LDA run on AuSr2LiO4 (P4/mmm, no. 123) finished: C13 = 40.78 GPa, C33 = 176.9 GPa, C44 = 44.81 GPa, VRH Poisson's ratio = 0.277, longitudinal sound speed in the polycrystalline material = 5.143 km s⁻¹, polycrystalline shear wave velocity = 2.857 km s⁻¹
r2SCAN run on Cd6BeS7 (R3, no. 146) finished: C13 = 44.88 GPa, C33 = 107.0 GPa, C44 = 18.33 GPa, VRH Poisson's ratio = 0.353, longitudinal sound speed in the polycrystalline material = 4.493 km s⁻¹, polycrystalline shear wave velocity = 2.140 km s⁻¹
PBEsol run on Al4InPSb4 (I-4, no. 82), 1 GPa finished: C13 = 47.65 GPa, C33 = 88.40 GPa, C44 = 38.15 GPa, VRH Poisson's ratio = 0.292, longitudinal sound speed in the polycrystalline material = 4.751 km s⁻¹, polycrystalline shear wave velocity = 2.575 km s⁻¹
PBEsol run on MgHgSn2P4 (I-4) finished: C13 = 51.46 GPa, C33 = 85.84 GPa, C44 = 38.13 GPa, VRH Poisson's ratio = 0.308, longitudinal sound speed in the polycrystalline material = 4.542 km s⁻¹, polycrystalline shear wave velocity = 2.394 km s⁻¹
LDA run on BeNa2GeP2 (P3m1, no. 156) finished: C13 = 15.00 GPa, C33 = 68.14 GPa, C44 = 9.04 GPa, median optical excitation energy = 3.520 eV, VRH Poisson's ratio = 0.280
r2SCAN run on Na2InAlSe4 (I-4) finished: C13 = 27.08 GPa, C33 = 25.07 GPa, C44 = 17.01 GPa, VRH Poisson's ratio = 0.356, longitudinal sound speed in the polycrystalline material = 3.342 km s⁻¹, polycrystalline shear wave velocity = 1.582 km s⁻¹
SG4 run on PbZnTe2 (P4/mmm, no. 123) finished: C13 = 16.93 GPa, C33 = 118.2 GPa, C44 = 12.93 GPa, VRH Poisson's ratio = 0.312, longitudinal sound speed in the polycrystalline material = 3.205 km s⁻¹, polycrystalline shear wave velocity = 1.677 km s⁻¹
PBEsol run on Hf3Co4Al (R-3m) finished: C13 = 118.2 GPa, C33 = 278.5 GPa, C44 = 74.37 GPa, maximum atom-resolved spin moment = 0.869 Bohr magnetons, VRH Poisson's ratio = 0.302, longitudinal sound speed in the polycrystalline material = 4.890 km s⁻¹
PBEsol run on Zn2SSe (P3m1, no. 156) finished: C13 = 41.88 GPa, C33 = 135.7 GPa, C44 = 25.52 GPa, VRH Poisson's ratio = 0.311, longitudinal sound speed in the polycrystalline material = 4.809 km s⁻¹, polycrystalline shear wave velocity = 2.519 km s⁻¹
r2SCAN run on Mn2LaSiGeC (P4mm, no. 99) finished: C13 = 43.40 GPa, C33 = 179.7 GPa, C44 = 69.11 GPa, maximum atom-resolved spin moment = 3.001 Bohr magnetons, VRH Poisson's ratio = 0.193, longitudinal sound speed in the polycrystalline material = 5.502 km s⁻¹
WC run on HgLi2SiSe4 (I-42m, no. 121) finished: C13 = 29.58 GPa, C33 = 41.33 GPa, C44 = 10.72 GPa, VRH Poisson's ratio = 0.359, longitudinal sound speed in the polycrystalline material = 3.314 km s⁻¹, polycrystalline shear wave velocity = 1.553 km s⁻¹
r2SCAN run on Ga2CdHf (P4/mmm, no. 123) finished: C13 = 69.61 GPa, C33 = 190.5 GPa, C44 = 43.89 GPa, VRH Poisson's ratio = 0.294, longitudinal sound speed in the polycrystalline material = 4.178 km s⁻¹, polycrystalline shear wave velocity = 2.256 km s⁻¹
PBEsol run on AlRh2Ta (P4/mmm, no. 123) finished: C13 = 173.5 GPa, C33 = 364.7 GPa, C44 = 136.6 GPa, VRH Poisson's ratio = 0.288, longitudinal sound speed in the polycrystalline material = 5.719 km s⁻¹, polycrystalline shear wave velocity = 3.121 km s⁻¹
PBEsol run on Mn2In3 (P4/m) (remark: not the ground state) finished: C13 = 52.80 GPa, C33 = 100.2 GPa, C44 = 41.66 GPa, maximum atom-resolved spin moment = 3.196 Bohr magnetons, VRH Poisson's ratio = 0.302, longitudinal sound speed in the polycrystalline material = 3.707 km s⁻¹
LDA run on Fe3Ta2Ti (P4/mmm, no. 123) finished: C13 = 196.6 GPa, C33 = 359.7 GPa, C44 = 68.45 GPa, maximum atom-resolved spin moment = 0.877 Bohr magnetons, spin-orbit-induced magnetic anisotropy energy (positive for an easy axis) = -0.008 meV/atom, magnetocrystalline anisotropy constant K (K > 0 for an easy axis) = -0.102 MJ/m³
PBEsol run on TlBiF6 (R-3, no. 148) (remark: doubtful: it relaxed to a cell whose proportions differ from the given one's by over 8%) finished: C13 = 11.17 GPa, C33 = 34.89 GPa, C44 = 20.56 GPa, VRH Poisson's ratio = 0.068, longitudinal sound speed in the polycrystalline material = 1.901 km s⁻¹, polycrystalline shear wave velocity = 1.295 km s⁻¹
r2SCAN run on PdIr2Zr (P4/mmm, no. 123) finished: C13 = 195.2 GPa, C33 = 373.6 GPa, C44 = 166.6 GPa, VRH Poisson's ratio = 0.275, longitudinal sound speed in the polycrystalline material = 5.296 km s⁻¹, polycrystalline shear wave velocity = 2.951 km s⁻¹
PBEsol run on HfZrTi2V2Ru2 (P-4m2), on the lattice of HfZrTi2Mn2Ru2 finished: C13 = 133.9 GPa, C33 = 305.0 GPa, C44 = 64.01 GPa, maximum atom-resolved spin moment = 1.094 Bohr magnetons, VRH Poisson's ratio = 0.332, longitudinal sound speed in the polycrystalline material = 5.524 km s⁻¹
PBEsol run on AgLi3Cl4 (R3m, no. 160) finished: C13 = 21.56 GPa, C33 = 45.60 GPa, C44 = 5.28 GPa, VRH Poisson's ratio = 0.397, longitudinal sound speed in the polycrystalline material = 3.617 km s⁻¹, polycrystalline shear wave velocity = 1.496 km s⁻¹
r2SCAN run on ZrBa2O2Se2 (I4/mmm, no. 139) finished: C13 = 22.80 GPa, C33 = 95.19 GPa, C44 = 26.51 GPa, VRH Poisson's ratio = 0.246, longitudinal sound speed in the polycrystalline material = 4.645 km s⁻¹, polycrystalline shear wave velocity = 2.696 km s⁻¹
r2SCAN run on PbAu (P6_3/mmc, no. 194) finished: C13 = 54.77 GPa, C33 = 118.1 GPa, C44 = 23.38 GPa, VRH Poisson's ratio = 0.389, longitudinal sound speed in the polycrystalline material = 2.619 km s⁻¹, polycrystalline shear wave velocity = 1.116 km s⁻¹
PBEsol run on Ta2PbK2O7 (I4/mmm, no. 139) finished: C13 = 49.06 GPa, C33 = 135.9 GPa, C44 = 33.05 GPa, VRH Poisson's ratio = 0.272, longitudinal sound speed in the polycrystalline material = 5.035 km s⁻¹, polycrystalline shear wave velocity = 2.817 km s⁻¹
r2SCAN run on PbCdF6 (R-3, no. 148) (remark: doubtful: the cell is unstable against strain in DFT) finished: C13 = 40.81 GPa, C33 = 122.9 GPa
r2SCAN run on Co3LuPu4 (I4/mcm, no. 140) (remark: doubtful) finished: C13 = 31.76 GPa, C33 = 104.9 GPa, C44 = 18.08 GPa, maximum atom-resolved spin moment = 4.923 Bohr magnetons, VRH Poisson's ratio = 0.369, longitudinal sound speed in the polycrystalline material = 2.555 km s⁻¹
PBEsol run on Al3PAsSb (P3m1, no. 156) finished: C13 = 36.49 GPa, C33 = 134.9 GPa, C44 = 31.40 GPa, VRH Poisson's ratio = 0.272, Vickers hardness predicted by an empirical model = 5.494 GPa, longitudinal sound speed in the polycrystalline material = 5.724 km s⁻¹
AM05 run on CsLaSeTe (R3m, no. 160) finished: C13 = 19.05 GPa, C33 = 52.18 GPa, C44 = 18.29 GPa, VRH Poisson's ratio = 0.260, longitudinal sound speed in the polycrystalline material = 3.205 km s⁻¹, polycrystalline shear wave velocity = 1.826 km s⁻¹
GAM run on Al2NiRu (P4/mmm, no. 123) finished: C13 = 108.2 GPa, C33 = 306.5 GPa, C44 = 130.3 GPa, VRH Poisson's ratio = 0.228, longitudinal sound speed in the polycrystalline material = 6.852 km s⁻¹, polycrystalline shear wave velocity = 4.067 km s⁻¹
PBEsol run on Cd3MgTe4 (P-4m2, no. 115) finished: C13 = 34.65 GPa, C33 = 50.19 GPa, C44 = 18.65 GPa, VRH Poisson's ratio = 0.350, longitudinal sound speed in the polycrystalline material = 3.306 km s⁻¹, polycrystalline shear wave velocity = 1.589 km s⁻¹
r2SCAN run on GaPdMg (I4mm, no. 107) finished: C13 = 70.76 GPa, C33 = 113.2 GPa, C44 = 71.63 GPa, VRH Poisson's ratio = 0.305
r2SCAN run on NbAg (P4/nmm) finished: C13 = 96.56 GPa, C33 = 200.4 GPa, C44 = 67.49 GPa, VRH Poisson's ratio = 0.343
LDA run on TaKSe2 (P6_3/mmc, no. 194) finished: C13 = 38.48 GPa, C33 = 144.6 GPa, C44 = 45.65 GPa, VRH Poisson's ratio = 0.234, longitudinal sound speed in the polycrystalline material = 4.281 km s⁻¹, polycrystalline shear wave velocity = 2.522 km s⁻¹
PBEsol run on Hg3Ta (P-6m2, no. 187), constrained to the TaAu3 lattice finished: C13 = 186.2 GPa, C33 = 351.8 GPa, C44 = 65.21 GPa, VRH Poisson's ratio = 0.388, longitudinal sound speed in the polycrystalline material = 4.090 km s⁻¹, polycrystalline shear wave velocity = 1.747 km s⁻¹